## cubic zinc(II) selenide (space group F-43m, No. 216), sheared along [11-2] on (111), cell otherwise free to relax
DFT (r2SCAN) results
remark: on a k-mesh that may miss the band edges
calculated band gap at 59.5% shear strain: 0.00 eV

## beta-gallium(III) oxide (space group C2/m, No. 12), vacancy–beryllium defect pair (VO–BeGa), charge state -1, 6-fold coordinated Ga site and 3-fold coordinated O site, C1 symmetry but close to Cs
RPBE at r²SCAN's lattice results
mean Be–O distance (defect Be to 3 O neighbours): 1.591 Å